Crystal	Symmetry	Functional	avg. distance from Ga to its 8 NNs [Å]
Hf5ZrGa2N2	Cm	PBEsol	2.814